Within B2GP-PLYP-D3(BJ)//ωB97X-D3(BJ), the gas-phase dissociative electron attachment e⁻ + EtNH2 → CH3CHNH2 + H⁻ (parent molecule: ethylamine) (remark: not checked against measurements) is found to have a thermochemical threshold at 0 K of 3.26 eV.